DFT results

Q: What does r2SCAN give for As on Si's site next to interstitial F in α-quartz SiO2 (P3221) (charge 0)?
A: The Bader charge of Si (one atom 3.5 Å from the defect's centre) is 3.23 e, the Bader charge of O (one atom 3.5 Å from the defect's centre) is -1.61 e, the Bader charge of Si (one atom 3.6 Å from the defect's centre) is 3.24 e, the Bader charge of Si (one atom 3.8 Å from the defect's centre) is 3.24 e, the Bader charge of Si (one atom 4.0 Å from the defect's centre) is 3.23 e and the Bader charge of O (one atom 5.3 Å from the defect's centre) is -1.61 e.

Task: estimate the PBEsol ΔSCF on r²SCAN+rVV10 geometries result for a C atom (bonded to 3 H and C; one of 4 alike) of gaseous (diisopropylamino)silane (SiH3(NiPr2)) (free molecule).
Answer: core-level C 1s binding energy (from the vacuum level, calibrated to one measured line) 290.35 eV and core-level C 1s binding-energy shift (relative to C bonded to 4 H in gaseous CH4) -0.49 eV